Calculated properties

Q: What does B3LYP-D4/C-PCM give for the aqueous cleavage of the Si-C bond of Si(OH)3-CH2Cl (a cluster model of a low-k film, as made or after a plasma) by HF (3 extra explicit H2O, [etchant] = 1 M, associative pathway) (remark: this method missed its lab check)?
A: The ΔG at 25 °C from the lower to the upper of the two points defining the ωB97M-V barrier is 157.9 kJ/mol.

Q: What does B3LYP-D4/C-PCM give for the aqueous oxidation of the Si-H bond of Si(OSiH3)3-H (a cluster model of silicon's native oxide) by ClO⁻ (with 3 extra water molecules treated explicitly, 1 mol L⁻¹ etchant, oxidation via a multistep mechanism) (remark: this method missed its lab check)?
A: The ΔG at 25 °C from the lower to the upper of the two points defining the ωB97M-V barrier is 61.0 kJ/mol.

Task: estimate the B3LYP-D4/C-PCM result for the aqueous cleavage of the Si-O bond of Si(OH)-O at a corner of the cube Si8O12, whose other corners bear H (a cluster model of SiO2) by HF with H3O⁺ (with 3 extra water molecules treated explicitly, 1 mol L⁻¹ preassembled etchant, via an associative pathway) (remark: this method missed its lab check).
Answer: ΔG at 25 °C from the lower to the upper of the two points defining the ωB97M-V barrier 86.6 kJ/mol

Q: What does B3LYP-D4/C-PCM give for the wet-etch step in which aqueous HF cleaves the Ge-Ge bond of the Ge(SiH<sub>3</sub>)<sub>2</sub>(OH)-GeH<sub>3</sub> cluster representing SiGe (adduct-free direct pathway, 1 M etchant, 3 added explicit waters) (remark: this method missed its lab check; ωB97M-V's barriers for Ge and SiGe are far above those from measured etch rates)?
A: The ΔG at 25 °C from the lower to the upper of the two points defining the ωB97M-V barrier is 144.7 kJ/mol.

Q: What does B3LYP-D4/C-PCM give for the oxidation of the germanium model compound GeH<sub>2</sub>F–GeH<sub>3</sub> at its Ge–Ge bond with AcOOH in water (with 3 extra water molecules treated explicitly, 1 mol L⁻¹ etchant, oxidation via a multistep mechanism) (remark: this method missed its lab check; ωB97M-V's barriers for Ge and SiGe are far above those from measured etch rates)?
A: The ΔG at 25 °C from the lower to the upper of the two points defining the ωB97M-V barrier is 99.6 kJ/mol.

Q: What does B3LYP-D4/C-PCM give for the reaction of H<sub>2</sub>O<sub>2</sub> with SiF<sub>2</sub>-Si in aqueous solution (Si-Si bond oxidation, (100)-like edge of a Si10 cage cluster capped with H) (with 3 extra water molecules treated explicitly, 1 mol L⁻¹ etchant, oxidation via a multistep mechanism) (remark: this method missed its lab check)?
A: The ΔG at 25 °C from the lower to the upper of the two points defining the ωB97M-V barrier is 59.0 kJ/mol.

Q: What does B3LYP-D4/C-PCM give for the wet-etch step in which HF in water breaks the Si-O bond of the SiO<sub>2</sub> cluster model SiF<sub>3</sub>-OSi(OSiH<sub>3</sub>)<sub>3</sub> (3 extra explicit H2O, [etchant] = 1 M, associative pathway) (remark: this method missed its lab check)?
A: The ΔG at 25 °C from the lower to the upper of the two points defining the ωB97M-V barrier is 41.4 kJ/mol.

Q: What does B3LYP-D4/C-PCM give for the aqueous cleavage of the Si-O bond of Si(OSiH3)2(OH)-OSiH3 (a cluster model of SiO2) by water (helped by acetic acid) (3 extra explicit H2O, [etchant] = 1 M, associative pathway) (remark: this method missed its lab check)?
A: The ΔG at 25 °C from the lower to the upper of the two points defining the ωB97M-V barrier is 86.9 kJ/mol.

Task: estimate the B3LYP-D4/C-PCM result for the aqueous cleavage of the Ge-Ge bond of Ge(GeH3)(OH)2-GeH3 (a cluster model of germanium) by HF with acetic acid (3 further explicit waters, etchant at 1 mol/L, its parts already together, associative path) (remark: this method missed its lab check; ωB97M-V's barriers for Ge and SiGe are far above those from measured etch rates).
Answer: ΔG at 25 °C from the lower to the upper of the two points defining the ωB97M-V barrier 135.3 kJ/mol

Task: estimate the B3LYP-D4/C-PCM result for OH⁻-mediated Ge–Si bond scission in the SiGe model cluster Ge(SiH<sub>3</sub>)<sub>2</sub>(OH)-SiH<sub>3</sub> in water (adduct-free direct pathway, 1 M etchant, 3 added explicit waters) (remark: this method missed its lab check; ωB97M-V's barriers for Ge and SiGe are far above those from measured etch rates).
Answer: ΔG at 25 °C from the lower to the upper of the two points defining the ωB97M-V barrier 92.0 kJ/mol

Q: What does B3LYP-D4/C-PCM give for the wet chemical oxidation of the Ge-Si bond in SiGe (cluster model Ge(SiH<sub>3</sub>)(OH)<sub>2</sub>-SiH<sub>3</sub>) by aqueous H<sub>2</sub>O<sub>2</sub> (with 6 extra water molecules treated explicitly, 1 mol L⁻¹ etchant, oxidation via a multistep mechanism) (remark: this method missed its lab check; ωB97M-V's barriers for Ge and SiGe are far above those from measured etch rates)?
A: The ΔG at 25 °C from the lower to the upper of the two points defining the ωB97M-V barrier is 79.2 kJ/mol.

Task: estimate the B3LYP-D4/C-PCM result for the splitting of the silicon model compound Si(OH)<sub>3</sub>-SiH<sub>3</sub> at the Si-Si bond by NH<sub>3</sub> in water (3 extra explicit H2O, [etchant] = 1 M, associative pathway) (remark: this method missed its lab check).
Answer: ΔG at 25 °C from the lower to the upper of the two points defining the ωB97M-V barrier 106.5 kJ/mol